Calculated properties

Formula & Space group & Method & Result \\
\hline
BaSi(PO$_{4}$)$_{2}$ & C2/m, #12 & DFT-r2SCAN & net magnetic moment μ 0.0 Bohr magnetons per atom \\
ScHf3N2 & P-3m1 & DFT-r2SCAN & tensile strain at maximum stress 16 %; ideal tensile strength along the c axis 25.2 GPa \\
Li$_{3}$Zn$_{2}$SbO$_{6}$ (11-1) & C2/m, #12 & DFT-r2SCAN & E$_{surf}$ 0.9 J/m² \\
NaOCN (sodium cyanate) & R3m, #160 & DD-RSH-CAM & theoretical DD-RSH-CAM direct–fundamental gap difference E$_{g}$,dir − E$_{g}$ 0.19 eV \\